{"compound": "rhombohedral Cu4BaAs2", "space_group": "R-3m, No. 166", "system": "r2SCAN-optimized geometry", "method": "PBEsol + Boltzmann transport with a constant mean free path", "remark": "not checked against measurements", "transverse orbital magnetoresistance Δρ/ρ at Bλ = 100 T nm (averaged over three axes) [%]": 1.6, "transverse orbital magnetoresistance Δρ/ρ at Bλ = 1000 T nm (averaged over three axes) [%]": 44, "longitudinal Lorentz-force magnetoresistance Δρ/ρ0 (three-axis mean, B × mean free path = 100 T nm) [%]": 0.65, "longitudinal Lorentz-force magnetoresistance Δρ/ρ0 (three-axis mean, B × mean free path = 1000 T nm) [%]": 14}
{"compound": "ψ-In2Au3", "system": "r2SCAN-optimized geometry", "method": "r2SCAN + Boltzmann transport with a constant mean free path", "remark": "not checked against measurements; the lattice has imaginary phonons at 295 K in one or more functionals", "transverse orbital magnetoresistance Δρ/ρ at Bλ = 100 T nm (averaged over three axes) [%]": 1.7, "transverse orbital magnetoresistance Δρ/ρ at Bλ = 1000 T nm (averaged over three axes) [%]": 49, "longitudinal Lorentz-force magnetoresistance Δρ/ρ0 (three-axis mean, B × mean free path = 100 T nm) [%]": 0.98, "longitudinal Lorentz-force magnetoresistance Δρ/ρ0 (three-axis mean, B × mean free path = 1000 T nm) [%]": 21}
{"compound": "rhombohedral Mo6AgS8", "space_group": "R-3, No. 148", "system": "r2SCAN-optimized geometry", "method": "PBEsol + Boltzmann transport with a constant mean free path", "remark": "not checked against measurements", "transverse orbital magnetoresistance Δρ/ρ at Bλ = 100 T nm (averaged over three axes) [%]": 2.4, "transverse orbital magnetoresistance Δρ/ρ at Bλ = 1000 T nm (averaged over three axes) [%]": 48, "longitudinal Lorentz-force magnetoresistance Δρ/ρ0 (three-axis mean, B × mean free path = 100 T nm) [%]": 1.5, "longitudinal Lorentz-force magnetoresistance Δρ/ρ0 (three-axis mean, B × mean free path = 1000 T nm) [%]": 26}
{"compound": "monoclinic Ni3Ta", "system": "structure optimized with r2SCAN, axes chosen so that c > b > a", "method": "LAK + Boltzmann transport with a constant mean free path", "remark": "not checked against measurements", "transverse orbital magnetoresistance Δρ/ρ at Bλ = 100 T nm (averaged over three axes) [%]": 1.1, "transverse orbital magnetoresistance Δρ/ρ at Bλ = 1000 T nm (averaged over three axes) [%]": 43, "longitudinal Lorentz-force magnetoresistance Δρ/ρ0 (three-axis mean, B × mean free path = 100 T nm) [%]": 0.60, "longitudinal Lorentz-force magnetoresistance Δρ/ρ0 (three-axis mean, B × mean free path = 1000 T nm) [%]": 18}
{"compound": "tetragonal Ga10NiLa2", "space_group": "I4/mmm, No. 139", "system": "r2SCAN-optimized geometry", "method": "r2SCAN + Boltzmann transport with a constant mean free path", "remark": "not checked against measurements", "transverse orbital magnetoresistance Δρ/ρ at Bλ = 100 T nm (averaged over three axes) [%]": 9.1, "transverse orbital magnetoresistance Δρ/ρ at Bλ = 1000 T nm (averaged over three axes) [%]": 200, "longitudinal Lorentz-force magnetoresistance Δρ/ρ0 (three-axis mean, B × mean free path = 100 T nm) [%]": 4.5, "longitudinal Lorentz-force magnetoresistance Δρ/ρ0 (three-axis mean, B × mean free path = 1000 T nm) [%]": 38}
{"compound": "trigonal Al2CaSi2", "space_group": "P-3m1, No. 164", "system": "r2SCAN-optimized geometry", "method": "LAK + Boltzmann transport with a constant mean free path", "remark": "not checked against measurements; its Fermi surface is small, so slight doping could change this greatly", "transverse orbital magnetoresistance Δρ/ρ at Bλ = 100 T nm (averaged over three axes) [%]": 6.7, "transverse orbital magnetoresistance Δρ/ρ at Bλ = 1000 T nm (averaged over three axes) [%]": 290, "longitudinal Lorentz-force magnetoresistance Δρ/ρ0 (three-axis mean, B × mean free path = 100 T nm) [%]": 1.8, "longitudinal Lorentz-force magnetoresistance Δρ/ρ0 (three-axis mean, B × mean free path = 1000 T nm) [%]": 18}
{"compound": "alpha-YAl3", "system": "r2SCAN-optimized geometry", "method": "PBEsol + Boltzmann transport with a constant mean free path", "remark": "not checked against measurements", "transverse orbital magnetoresistance Δρ/ρ at Bλ = 100 T nm (averaged over three axes) [%]": 2.6, "transverse orbital magnetoresistance Δρ/ρ at Bλ = 1000 T nm (averaged over three axes) [%]": 59, "longitudinal Lorentz-force magnetoresistance Δρ/ρ0 (three-axis mean, B × mean free path = 100 T nm) [%]": 1.4, "longitudinal Lorentz-force magnetoresistance Δρ/ρ0 (three-axis mean, B × mean free path = 1000 T nm) [%]": 31}
{"compound": "cubic InHfCu2", "space_group": "Fm-3m, No. 225", "system": "r2SCAN-optimized geometry", "method": "LAK + Boltzmann transport with a constant mean free path", "remark": "not checked against measurements", "transverse orbital magnetoresistance Δρ/ρ at Bλ = 100 T nm (averaged over three axes) [%]": 0.21, "transverse orbital magnetoresistance Δρ/ρ at Bλ = 1000 T nm (averaged over three axes) [%]": 11, "longitudinal Lorentz-force magnetoresistance Δρ/ρ0 (three-axis mean, B × mean free path = 100 T nm) [%]": 0.28, "longitudinal Lorentz-force magnetoresistance Δρ/ρ0 (three-axis mean, B × mean free path = 1000 T nm) [%]": 13}
{"compound": "tetragonal Cu8BaP4", "space_group": "I4/m, No. 87", "system": "r2SCAN-optimized geometry", "method": "HSE06 + Boltzmann transport with a constant mean free path", "remark": "not checked against measurements", "transverse orbital magnetoresistance Δρ/ρ at Bλ = 100 T nm (averaged over three axes) [%]": 2.6, "transverse orbital magnetoresistance Δρ/ρ at Bλ = 1000 T nm (averaged over three axes) [%]": 50, "longitudinal Lorentz-force magnetoresistance Δρ/ρ0 (three-axis mean, B × mean free path = 100 T nm) [%]": 1.4, "longitudinal Lorentz-force magnetoresistance Δρ/ρ0 (three-axis mean, B × mean free path = 1000 T nm) [%]": 25}
{"compound": "ScRe2", "space_group": "P63/mmc", "system": "r2SCAN structure", "method": "r2SCAN+SOC + Boltzmann transport with a constant mean free path", "remark": "not checked against measurements", "transverse orbital magnetoresistance Δρ/ρ at Bλ = 100 T nm (averaged over three axes) [%]": 1.3, "transverse orbital magnetoresistance Δρ/ρ at Bλ = 1000 T nm (averaged over three axes) [%]": 37, "longitudinal Lorentz-force magnetoresistance Δρ/ρ0 (three-axis mean, B × mean free path = 100 T nm) [%]": 0.34, "longitudinal Lorentz-force magnetoresistance Δρ/ρ0 (three-axis mean, B × mean free path = 1000 T nm) [%]": 8.0}
{"compound": "Chevrel phase InMo6Se8", "space_group": "R-3", "system": "r2SCAN structure", "method": "HSE06 + Boltzmann transport with a constant mean free path", "remark": "not checked against measurements", "transverse orbital magnetoresistance Δρ/ρ at Bλ = 100 T nm (averaged over three axes) [%]": 1.7, "transverse orbital magnetoresistance Δρ/ρ at Bλ = 1000 T nm (averaged over three axes) [%]": 46, "longitudinal Lorentz-force magnetoresistance Δρ/ρ0 (three-axis mean, B × mean free path = 100 T nm) [%]": 1.1, "longitudinal Lorentz-force magnetoresistance Δρ/ρ0 (three-axis mean, B × mean free path = 1000 T nm) [%]": 26}
{"compound": "orthorhombic AgPd2Ca2", "space_group": "Immm, No. 71", "system": "structure optimized with r2SCAN, axes chosen so that c > b > a", "method": "HSE06 + Boltzmann transport with a constant mean free path", "remark": "not checked against measurements", "transverse orbital magnetoresistance Δρ/ρ at Bλ = 100 T nm (averaged over three axes) [%]": 0.82, "transverse orbital magnetoresistance Δρ/ρ at Bλ = 1000 T nm (averaged over three axes) [%]": 33, "longitudinal Lorentz-force magnetoresistance Δρ/ρ0 (three-axis mean, B × mean free path = 100 T nm) [%]": 0.26, "longitudinal Lorentz-force magnetoresistance Δρ/ρ0 (three-axis mean, B × mean free path = 1000 T nm) [%]": 9.0}
{"compound": "LaAuSb2", "space_group": "P4/nmm", "system": "r2SCAN structure", "method": "PBEsol + Boltzmann transport with a constant mean free path", "remark": "not checked against measurements; without dispersion, so weakly bound layers or chains may lie too far apart", "transverse orbital magnetoresistance Δρ/ρ at Bλ = 100 T nm (averaged over three axes) [%]": 2.4, "transverse orbital magnetoresistance Δρ/ρ at Bλ = 1000 T nm (averaged over three axes) [%]": 69, "longitudinal Lorentz-force magnetoresistance Δρ/ρ0 (three-axis mean, B × mean free path = 100 T nm) [%]": 1.3, "longitudinal Lorentz-force magnetoresistance Δρ/ρ0 (three-axis mean, B × mean free path = 1000 T nm) [%]": 17}
{"compound": "CsCl-type GaRh", "system": "r2SCAN-optimized geometry", "method": "LAK + Boltzmann transport with a constant mean free path", "remark": "not checked against measurements", "transverse orbital magnetoresistance Δρ/ρ at Bλ = 100 T nm (averaged over three axes) [%]": 0.48, "transverse orbital magnetoresistance Δρ/ρ at Bλ = 1000 T nm (averaged over three axes) [%]": 23, "longitudinal Lorentz-force magnetoresistance Δρ/ρ0 (three-axis mean, B × mean free path = 100 T nm) [%]": 0.049, "longitudinal Lorentz-force magnetoresistance Δρ/ρ0 (three-axis mean, B × mean free path = 1000 T nm) [%]": 1.2}
{"compound": "shandite-type In2Ni3S2", "system": "r2SCAN-optimized geometry", "method": "r2SCAN+SOC + Boltzmann transport with a constant mean free path", "remark": "not checked against measurements", "transverse orbital magnetoresistance Δρ/ρ at Bλ = 100 T nm (averaged over three axes) [%]": 2.5, "transverse orbital magnetoresistance Δρ/ρ at Bλ = 1000 T nm (averaged over three axes) [%]": 58, "longitudinal Lorentz-force magnetoresistance Δρ/ρ0 (three-axis mean, B × mean free path = 100 T nm) [%]": 2.0, "longitudinal Lorentz-force magnetoresistance Δρ/ρ0 (three-axis mean, B × mean free path = 1000 T nm) [%]": 38}
{"compound": "hexagonal ReNbSi", "space_group": "P-62m, No. 189", "system": "r2SCAN-optimized geometry", "method": "r2SCAN + Boltzmann transport with a constant mean free path", "remark": "not checked against measurements", "transverse orbital magnetoresistance Δρ/ρ at Bλ = 100 T nm (averaged over three axes) [%]": 2.0, "transverse orbital magnetoresistance Δρ/ρ at Bλ = 1000 T nm (averaged over three axes) [%]": 51, "longitudinal Lorentz-force magnetoresistance Δρ/ρ0 (three-axis mean, B × mean free path = 100 T nm) [%]": 1.0, "longitudinal Lorentz-force magnetoresistance Δρ/ρ0 (three-axis mean, B × mean free path = 1000 T nm) [%]": 20}
{"compound": "CaPtIn", "space_group": "Pnma", "system": "r2SCAN structure, axes b < a < c", "method": "PBEsol + Boltzmann transport with a constant mean free path", "remark": "not checked against measurements", "transverse orbital magnetoresistance Δρ/ρ at Bλ = 100 T nm (averaged over three axes) [%]": 3.0, "transverse orbital magnetoresistance Δρ/ρ at Bλ = 1000 T nm (averaged over three axes) [%]": 59, "longitudinal Lorentz-force magnetoresistance Δρ/ρ0 (three-axis mean, B × mean free path = 100 T nm) [%]": 1.5, "longitudinal Lorentz-force magnetoresistance Δρ/ρ0 (three-axis mean, B × mean free path = 1000 T nm) [%]": 24}
{"compound": "LuNiBC", "space_group": "P4/nmm", "system": "r2SCAN structure", "method": "LAK + Boltzmann transport with a constant mean free path", "remark": "not checked against measurements", "transverse orbital magnetoresistance Δρ/ρ at Bλ = 100 T nm (averaged over three axes) [%]": 0.54, "transverse orbital magnetoresistance Δρ/ρ at Bλ = 1000 T nm (averaged over three axes) [%]": 18, "longitudinal Lorentz-force magnetoresistance Δρ/ρ0 (three-axis mean, B × mean free path = 100 T nm) [%]": 0.17, "longitudinal Lorentz-force magnetoresistance Δρ/ρ0 (three-axis mean, B × mean free path = 1000 T nm) [%]": 3.5}
{"compound": "ZrNiAl-type SnPdLa", "system": "r2SCAN-optimized geometry", "method": "LAK + Boltzmann transport with a constant mean free path", "remark": "not checked against measurements", "transverse orbital magnetoresistance Δρ/ρ at Bλ = 100 T nm (averaged over three axes) [%]": 1.1, "transverse orbital magnetoresistance Δρ/ρ at Bλ = 1000 T nm (averaged over three axes) [%]": 59, "longitudinal Lorentz-force magnetoresistance Δρ/ρ0 (three-axis mean, B × mean free path = 100 T nm) [%]": 0.12, "longitudinal Lorentz-force magnetoresistance Δρ/ρ0 (three-axis mean, B × mean free path = 1000 T nm) [%]": 2.3}
{"compound": "LaRuSi", "space_group": "P4/nmm", "system": "r2SCAN structure", "method": "r2SCAN + Boltzmann transport with a constant mean free path", "remark": "not checked against measurements", "transverse orbital magnetoresistance Δρ/ρ at Bλ = 100 T nm (averaged over three axes) [%]": 0.58, "transverse orbital magnetoresistance Δρ/ρ at Bλ = 1000 T nm (averaged over three axes) [%]": 24, "longitudinal Lorentz-force magnetoresistance Δρ/ρ0 (three-axis mean, B × mean free path = 100 T nm) [%]": 0.38, "longitudinal Lorentz-force magnetoresistance Δρ/ρ0 (three-axis mean, B × mean free path = 1000 T nm) [%]": 12}
{"compound": "cubic PtSbS", "space_group": "P213, No. 198", "system": "r2SCAN-optimized geometry", "method": "HSE06 + Boltzmann transport with a constant mean free path", "remark": "not checked against measurements", "transverse orbital magnetoresistance Δρ/ρ at Bλ = 100 T nm (averaged over three axes) [%]": 1.7, "transverse orbital magnetoresistance Δρ/ρ at Bλ = 1000 T nm (averaged over three axes) [%]": 67, "longitudinal Lorentz-force magnetoresistance Δρ/ρ0 (three-axis mean, B × mean free path = 100 T nm) [%]": 0.48, "longitudinal Lorentz-force magnetoresistance Δρ/ρ0 (three-axis mean, B × mean free path = 1000 T nm) [%]": 13}
{"compound": "monoclinic Al3Y2Si2", "space_group": "C2/m, No. 12", "system": "r²SCAN geometry, b < c < a setting", "method": "LAK + Boltzmann transport with a constant mean free path", "remark": "not checked against measurements", "transverse orbital magnetoresistance Δρ/ρ at Bλ = 100 T nm (averaged over three axes) [%]": 1.3, "transverse orbital magnetoresistance Δρ/ρ at Bλ = 1000 T nm (averaged over three axes) [%]": 44, "longitudinal Lorentz-force magnetoresistance Δρ/ρ0 (three-axis mean, B × mean free path = 100 T nm) [%]": 0.96, "longitudinal Lorentz-force magnetoresistance Δρ/ρ0 (three-axis mean, B × mean free path = 1000 T nm) [%]": 32}
{"compound": "monoclinic Sn2Cu2Sr", "space_group": "C2/m, No. 12", "system": "r²SCAN geometry, b < c < a setting", "method": "LAK + Boltzmann transport with a constant mean free path", "remark": "not checked against measurements", "transverse orbital magnetoresistance Δρ/ρ at Bλ = 100 T nm (averaged over three axes) [%]": 1.2, "transverse orbital magnetoresistance Δρ/ρ at Bλ = 1000 T nm (averaged over three axes) [%]": 35, "longitudinal Lorentz-force magnetoresistance Δρ/ρ0 (three-axis mean, B × mean free path = 100 T nm) [%]": 0.54, "longitudinal Lorentz-force magnetoresistance Δρ/ρ0 (three-axis mean, B × mean free path = 1000 T nm) [%]": 14}
{"compound": "orthorhombic PdMgCa", "space_group": "Pnma, No. 62", "system": "r²SCAN geometry, b < a < c setting", "method": "r2SCAN + Boltzmann transport with a constant mean free path", "remark": "not checked against measurements", "transverse orbital magnetoresistance Δρ/ρ at Bλ = 100 T nm (averaged over three axes) [%]": 3.3, "transverse orbital magnetoresistance Δρ/ρ at Bλ = 1000 T nm (averaged over three axes) [%]": 60, "longitudinal Lorentz-force magnetoresistance Δρ/ρ0 (three-axis mean, B × mean free path = 100 T nm) [%]": 1.7, "longitudinal Lorentz-force magnetoresistance Δρ/ρ0 (three-axis mean, B × mean free path = 1000 T nm) [%]": 24}